HfZrC2 in Pmmn, neutral Zr vacancy, 32-atom cell, from the pure elements
functional: LAK
remark: doubtful: it includes the strain energy of another functional's geometry
energy of formation: 8.96 eV